Computed values

Y2ZnAl3 (space group Cmce), without spin polarization / r2SCAN / crystal density 4.31 g/cc / cohesive energy per atom 3.96 eV atom⁻¹ / DOS at EF 0.474 per eV per atom
Sr3Bi2O (space group Cmcm) / r2SCAN / crystal density 6.20 g/cc / E_compound − E_competing phases 35 meV/atom / cohesive energy per atom 3.77 eV atom⁻¹ / DOS at EF 0.15 per eV per atom
β1-NdMg3 / r2SCAN+rVV10 / crystal density 3.59 g/cc / E_compound − E_competing phases -37 meV/atom / DOS at EF 0.44 per eV per atom
Sc2Mg2Ag (space group I4/mmm) / r2SCAN / crystal density 3.73 g/cc / E_compound − E_competing phases 17 meV/atom / cohesive energy per atom 2.99 eV atom⁻¹ / DOS at EF 0.68 per eV per atom